Within r²SCAN, Ag2GeS3 (#36) (uniaxially strained by -3.6% along [010]) is found to have an energy relative to the unstrained structure of 3.896 meV per atom and a tension-positive uniaxial stress of -1.517 GPa.

Hf5Mn4Cu (#123) (uniaxially strained by +1.2% along [110]) was studied in MACE-MPA-0 (machine-learned potential), where its energy relative to the unstrained structure equals 1.239 meV per atom and its tension-positive uniaxial stress equals 2.059 GPa.

TiMo2TaSi4 (#25) (under biaxial strain of +1.2% in the (100) plane) was studied in SevenNet-0 (machine-learned potential), where its energy relative to the unstrained structure equals 2.873 meV per atom and its half-trace of the in-plane stress tensor (compression negative) equals 2.621 GPa.

Within BEEF-vdW, Au3Cu2 (P-3m1) (+3.6% uniaxial strain along [11-20]) (remark: doubtful) is found to have an energy relative to the unstrained structure of 0.795 meV per atom.

Within GGA-PBEsol, Ga4AlAs2Sb3 (Imm2) (+2% biaxial strain in the (100) plane) is found to have an energy relative to the unstrained structure of 7.467 meV per atom and a half-trace of the in-plane stress tensor (compression negative) of 2.337 GPa.

Within Stillinger-Weber (force field), CdHg3S4 (R3m) (+2.4% uniaxial strain along [11-20], other dimensions held) is found to have an energy relative to the unstrained structure of 4.705 meV per atom and a tension-positive uniaxial stress of 2.469 GPa.

PdAg2Se (#63) (under biaxial strain of -2.25% in the (001) plane) was studied in PET-OMAD-S (machine-learned potential), where its energy relative to the unstrained structure equals 7.115 meV per atom and its half-trace of the in-plane stress tensor (compression negative) equals -2.873 GPa.

C12H8AuN5O3 (C2) (+0.75% biaxial strain in the (001) plane) was studied in r2SCAN+D4+SOC, where its energy relative to the unstrained structure equals 0.109 meV per atom and its half-trace of the in-plane stress tensor (compression negative) equals 0.235 GPa.

CuPtNi2Al2 (Amm2) (+1.6% uniaxial strain along [001]) was studied in EAM (force field), where its energy relative to the unstrained structure equals 0.742 meV per atom and its tension-positive uniaxial stress equals 1.171 GPa.

Th3P4-type Hf3N4 (uniaxially strained by +1.2% along [111]) was studied in PET-OMat-S (machine-learned potential), where its energy relative to the unstrained structure equals 1.225 meV per atom and its tension-positive uniaxial stress equals 3.030 GPa.

Li2SiO3 (#36) (uniaxially strained by +1.2% along [010]) was studied in DFT-LDA, where its energy relative to the unstrained structure equals 0.473 meV per atom and its tension-positive uniaxial stress equals 1.354 GPa.

Within DFT-LDA, face-centered cubic Au (under biaxial strain of -0.75% in the (111) plane) (remark: doubtful) is found to have an energy relative to the unstrained structure of 0.942 meV per atom.

Within PET-OMat-S (machine-learned potential), B4BiAsSb2 (#38) (under biaxial strain of +0.8% in the (001) plane) is found to have an energy relative to the unstrained structure of 1.395 meV per atom and a half-trace of the in-plane stress tensor (compression negative) of 1.546 GPa.

Within MACE-MPA-0 (machine-learned potential), Ca2TeF2 (#164) (under biaxial strain of -1.5% in the (11-20) plane) is found to have an energy relative to the unstrained structure of 2.796 meV per atom and a half-trace of the in-plane stress tensor (compression negative) of -1.445 GPa.

SrCoPdO6 (P-31m) (-1% uniaxial strain along [0001]) was studied in GGA-PBEsol (remark: doubtful), where its energy relative to the unstrained structure equals 0.410 meV per atom.

CdZn2SeTe2 (#156) (uniaxially strained by -0.75% along [11-20]) was studied in r²SCAN, where its energy relative to the unstrained structure equals 0.290 meV per atom and its tension-positive uniaxial stress equals -0.402 GPa.